Within r2SCAN + SOC, LiCuZrSeS2 in Cmcm is found to have a VB spin splitting of 0.00 meV, a linear spin-splitting coefficient for holes of 0.00 eV Å, a conduction-band spin splitting of 0.00 meV and a spin-splitting strength α in the conduction band of 0.00 eV Å.
orthorhombic Ga₂VTi₃ in #65 was studied in DFT (r2SCAN), where its mean Bader effective charge QB of Ti equals 0.94 e, its mean Bader effective charge QB of V equals -0.05 e and its mean Bader effective charge QB of Ga equals -1.39 e.
Within DFT (r2SCAN), tetragonal In₂Rh₂Mg in #127 is found to have a N_4d(EF) of Rh in states/(eV·Rh atom) of 0.43, a N_5s(EF) of In in states/(eV·In atom) of 0.026 and a N_5p(EF) of In in states/(eV·In atom) of 0.30.
tetragonal GaMn₃Ti₄ in #123 was studied in DFT (r2SCAN), where its N_3d(EF) of Ti in states/(eV·Ti atom) equals 0.47, its N_3d(EF) of Mn in states/(eV·Mn atom) equals 0.48, its N_4s(EF) of Ga in states/(eV·Ga atom) equals 0.006 and its N_4p(EF) of Ga in states/(eV·Ga atom) equals 0.15.